[DFT-LDA] NbMo3WAl (space group Cm) (remark: doubtful: it includes the strain energy of another functional's geometry): mixing enthalpy with respect to C2/m Mo4WAl and C2/m Nb4WAl = -6.020 meV per atom